Computed values

Calculations on tetragonal Ba1 Te4 Tl2 [P4/nbm] with DFT-HSE06 yield a calculated bandgap of 0.34 eV.
With DD-PBE0, we obtain for monoclinic ordered AuInSe₀.₅S₁.₅ [Cm] a calculated minimum direct band gap of 3.242 eV.
With DFT-PBEsol, we obtain for Ti4Al3 [P6/mmm] a bulk resistivity at room temperature of 24.6 uOhm cm.
Calculations on Sc4PAs3 [Cmmm] (+1.5% uniaxial strain along [010]) with r2SCAN+SOC yield a calculated bandgap of 0.00 eV.
With SevenNet-0 (machine-learned potential), we obtain for orthorhombic Si6 W1 Zr2 [C222] (remark: without LO-TO splitting) a highest-frequency Γ mode without LO–TO splitting of 375 cm⁻¹.
Calculations on rhombohedral Bi1 I6 In1 Rb2 [R3] (at p = 1 GPa) with DFT (LDA) yield a volume per atom of 41.2 Å³ per atom.
Calculations on Mg2Pt4Zn2B [I4/mmm] with vdW-DF2 yield a DOS near E_F (about ±0.2 eV) of 0.404 states/eV per atom.
Calculations on tetragonal Cu1 Hf4 Zn1 [P4/mmm] with DFT-r2SCAN yield a phonon contribution to the basal-plane electrical resistivity at 300 K of 36.00 uOhm cm, a phonon-limited resistivity along the c axis at 300 K of 69.78 uOhm cm, a λ_e-ph of 0.408 and an electronic mean free path ℓ at 300 K of 4.460 nm.
With DFT-r2SCAN, we obtain for orthorhombic C4 Hf1 Mo2 Ta1 [Cmmm] a mass density of 11.29 g/cm3, an average nearest-neighbour interatomic distance of 2.210 Å, a lattice parameter a of 6.302 Å, a b of 8.897 Å, a unit cell dimension c of 3.144 Å and an average distance from the Mo site to its 6 nearest neighbors of 2.225 Å.
With HISS, we obtain for orthorhombic Nb2 Ta1 [Cmcm] a volume per atom of 18.0 Å³ per atom.
Calculations on rhombohedral Bi1 In2 O6 Sb1 [R3] with DFT (LDA) yield an isotropic aggregate V_S of 1.877 km/s and a Debye temperature from elastic constants of 260.5 K.
With PET-OMAD-S (machine-learned potential), we obtain for trigonal ordered Zr₀.₅Hf₁.₅AlC [P3m1] a volume per atom of 16.4 Å³ per atom.
Calculations on AlBNP [Pmm2] (+2.4% uniaxial strain along [001]) with DFT-r2SCAN yield a distance from aluminum to the furthest atom in its first coordination sphere of 1.917 Å and an average lateral strain of -0.660 %.
With SCAN, we obtain for B20 PtAl [P2₁3] (+0.8% (111) biaxial strain) a DOS near E_F (about ±0.2 eV) of 0.189 states/eV per atom.
Calculations on AgCuGa2SeSTe2 [P1] with DFT-HSE06 yield a calculated bandgap of 1.29 eV.
With SOGGA, we obtain for orthorhombic In2 Ir1 La1 [Cmcm] a DOS near E_F (about ±0.4 eV) of 0.519 states/eV per atom.